First-principles data

scalar-relativistic r2SCAN predicts that a single gas-phase pair of neutral Ca and Zr atoms (pair energy minus the sum of the isolated-atom energies, lowest state found) (remark: not checked against measurements; r2SCAN's free Zr atom has a configuration that isn't the lowest in CCSD(T)) has an interaction energy at a separation of 1 Å of 130.2 eV, an interaction energy at a separation of 1.1 Å of 86.04 eV, an interaction energy at a separation of 1.2 Å of 56.91 eV, an interaction energy at a separation of 1.3 Å of 38.00 eV, an interaction energy at a separation of 1.4 Å of 25.35 eV and an interaction energy at a separation of 1.5 Å of 16.77 eV.